Calculated properties

DFT (LDA) predicts that wz-AlN:Be,Si with 25% Be and 25% Si as percentages of all cation sites (fully relaxed, single Al24Be12Si12N48 SQS) has a clamped static relative permittivity perpendicular to the c axis of 9.13 and a clamped static relative permittivity along the c axis of 10.34.

DFT-HSE06 gives wz-AlN:Ga,Lu with 12.5% Ga and 12.5% Lu as percentages of all cation sites (fully relaxed, single Al36Ga6Lu6N48 SQS) a clamped static relative permittivity perpendicular to the c axis of 8.55 and a clamped static relative permittivity along the c axis of 10.29.

DFT-r2SCAN gives B-substituted wurtzite GaN (6.25% cation-site substitution) (fully relaxed, single Ga45B3N48 SQS) (remark: not checked against measurements) a clamped static relative permittivity perpendicular to the c axis of 9.78 and a clamped static relative permittivity along the c axis of 10.83.

r2SCAN+rVV10 gives wz-AlN:Ga,La with 12.5% Ga and 12.5% La as percentages of all cation sites (fully relaxed, single Al36Ga6La6N48 SQS) a clamped static relative permittivity perpendicular to the c axis of 10.80 and a clamped static relative permittivity along the c axis of 12.73.

r2SCAN+rVV10 predicts that wz-AlN:Li,P with 4.17% Li and 4.17% P as percentages of all cation sites (fully relaxed, single Al44Li2P2N48 SQS) has a clamped static relative permittivity perpendicular to the c axis of 8.04 and a clamped static relative permittivity along the c axis of 9.57.

DFT-PBEsol gives La-substituted wurtzite Al0.75Sc0.25N (8.33% cation-site substitution) (fully relaxed, single Al32Sc12La4N48 SQS) a clamped static relative permittivity perpendicular to the c axis of 11.45 and a clamped static relative permittivity along the c axis of 15.78.

r2SCAN+rVV10 gives hexagonal wurtzite Al0.75Sc0.25N with a cation-site Be fraction of 2.08% and an anion-site O fraction of 2.08% (fully relaxed, single Al35Sc12BeN47O SQS) a clamped static relative permittivity perpendicular to the c axis of 8.99 and a clamped static relative permittivity along the c axis of 11.99.

DFT-PBEsol predicts that wurtzite ZnO with Mg on 33.3% of the cation sites ((0001) film at +1% biaxial strain, one quasi-random Zn32Mg16O48 cell) (remark: not checked against measurements) has a clamped static relative permittivity perpendicular to the c axis of 8.14 and a clamped static relative permittivity along the c axis of 9.35.

DFT-PBEsol predicts that wurtzite Al0.67Sc0.33N with Be on 4.17% of the cation sites and O on 4.17% of the anion sites (stress-free, one quasi-random Al30Sc16Be2N46O2 cell) has a clamped static relative permittivity perpendicular to the c axis of 9.95 and a clamped static relative permittivity along the c axis of 14.30.

DFT-HSE06 predicts that O-substituted wurtzite AlN (anion-site fraction 6.25%) with compensating cation vacancies (cation-site fraction 2.08%) (Al47N45O3 cell at its equilibrium lattice parameters) has a clamped static relative permittivity perpendicular to the c axis of 7.52 and a clamped static relative permittivity along the c axis of 9.24.

DFT-PBEsol predicts that wz-ZnO:Li,In with 4.17% Li and 4.17% In as percentages of all cation sites (fully relaxed, single Zn44Li2In2O48 SQS) (remark: not checked against measurements) has a clamped static relative permittivity perpendicular to the c axis of 10.16 and a clamped static relative permittivity along the c axis of 11.12.

DFT-PBEsol gives wurtzite Al0.67Sc0.33N with Ga on 16.7% of the cation sites ((0001) film at -1% biaxial strain, one quasi-random Al24Sc16Ga8N48 cell) (remark: not checked against measurements) a clamped static relative permittivity perpendicular to the c axis of 10.18 and a clamped static relative permittivity along the c axis of 13.08.

DFT-r2SCAN predicts that Sc-substituted wurtzite GaN (50% cation-site substitution) ((0001) thin film under -3% biaxial strain, one quasirandom Ga24Sc24N48 supercell) (remark: not checked against measurements) has a clamped static relative permittivity perpendicular to the c axis of 10.74 and a clamped static relative permittivity along the c axis of 12.79.

DFT-HSE06 gives wurtzite-type Al0.75Sc0.25N containing Zr at 12.5% of cation sites and charge-balancing cation vacancies at 4.17% of cation sites (fully relaxed, single Al28Sc12Zr6N48 SQS) a clamped static relative permittivity perpendicular to the c axis of 10.08 and a clamped static relative permittivity along the c axis of 17.23.

r2SCAN+rVV10 predicts that wz-GaN:Ca,Zr with 12.5% Ca and 12.5% Zr as percentages of all cation sites (fully relaxed, single Ga36Ca6Zr6N48 SQS) (remark: not checked against measurements) has a clamped static relative permittivity perpendicular to the c axis of 11.10 and a clamped static relative permittivity along the c axis of 13.28.

DFT-PBEsol predicts that wz-AlN:Zn,Zr with 8.33% Zn and 8.33% Zr as percentages of all cation sites ((0001) thin film under 0% biaxial strain, one quasirandom Al40Zn4Zr4N48 supercell) (remark: not checked against measurements) has a clamped static relative permittivity perpendicular to the c axis of 9.39 and a clamped static relative permittivity along the c axis of 12.59.